CdGaSSb (R3m) by MACE-MPA-0 (machine-learned potential) => volume per atom 28.1 Å³/atom
La2Pd2SnAs (P-6m2), on the lattice of La2Pd2GeAs by HSE06 hybrid DFT => calculated E$_g$ 0.00 eV